{"compound": "SrGa2Sb2O7", "space_group": "R32", "method": "DFT-r2SCAN", "shear modulus of elasticity [GPa]": 17, "E [GPa]": 46}
{"compound": "Ag2Cu2O3", "space_group": "I41/amd", "method": "r²SCAN+U", "shear modulus of elasticity [GPa]": 18, "E [GPa]": 53}